compound	space group	system	theory	remark	γ_surf [J m⁻²]	observed
ZrTiSi2	Pmn21	(100) surface, 7.5 Å film	AM05	doubtful: it includes the strain energy of another functional's geometry	2.1	-
MnCoAs	P4/nmm	(100) surface, 9.0 Å film	PET-OMat-S (machine-learned potential)	-	1.4	-
alpha-HGaO2(010) surface	-	6.0 Å film	revTPSS	doubtful: it includes the strain energy of another functional's geometry	1.1	-
HfZrN	Pmn21	(100) surface, 6.5 Å film	PBE	doubtful: it includes the strain energy of another functional's geometry	2.3	-
PtRu(11-20) surface	P-6m2	6.9 Å film	PBEsol	-	2.7	-
TiZrPb2O6(010) surface	Amm2	4.0 Å film	PBE	-	0.9	-
B2 RhFe(110) surface	Pm-3m	6.4 Å film	PBE	-	1.9	-
Si5C3Ge2(100) surface	C2	3.8 Å film	PET-OMAD-S (machine-learned potential)	-	1.6	-
Ca2NH(10-10) surface	P-3m1	9.0 Å film	LDA	doubtful: it includes the strain energy of another functional's geometry	0.9	-
BiSnCu2(11-20) surface	P-6m2	8.5 Å film	PBE+D3	doubtful: it includes the strain energy of another functional's geometry	1.0	-
AlCuNCl(11-20) surface	P3m1	4.9 Å film	SevenNet-l3i5+D3(BJ) (machine-learned potential)	-	1.2	-
orthorhombic NiSi(100) surface	Pnma	7.6 Å film	SevenNet-0 (machine-learned potential)	-	1.7	-
Ti2HfN3(010) surface	Immm	8.7 Å film	PBE	-	1.4	-
NiCo2Si6(100) surface	I4/mmm	5.6 Å film	r²SCAN+rVV10	doubtful: it includes the strain energy of another functional's geometry	2.1	-
Ni6SiSe2(100) surface	I4mm	7.1 Å film	PBEsol	-	1.4	-
Al3Ni(010) surface	P2_1/m	4.3 Å film	MEAM (force field)	-	1.3	-
Cu6Ni(100) surface	C2/m	8.3 Å film	MACE-MPA-0 (machine-learned potential)	-	1.5	-
hcp Ag	P63/mmc	(0001) surface, 4.8 Å film	PW91	-	0.9	Ag (Fm-3m): mean surface energy 1.14 J/m² (crystal-vapour)
ZnHgSSe(11-20) surface	R3m	8.3 Å film	Stillinger-Weber (force field)	-	0.8	-
Sn8CuAu(010) surface	C222	5.9 Å film	RPBE	-	0.3	-
Ti2CN(001) surface	Pmmn	12.0 Å film	PBEsol	-	4.0	-
Sn6Ge3PbSi2(100) surface	C2	19.9 Å film	RPBE	doubtful: it includes the strain energy of another functional's geometry	0.7	-
Cu	Fm-3m	(111) surface, 16.5 Å film	LDA (VWN)	doubtful: it includes the strain energy of another functional's geometry	1.8	Cu (Fm-3m): mean surface energy 1.7 J/m² (approximate, solid-vapour)
AgNaO2(100) surface	C2/m	5.6 Å film	PBEsol+D3(BJ)	doubtful: it includes the strain energy of another functional's geometry	0.7	-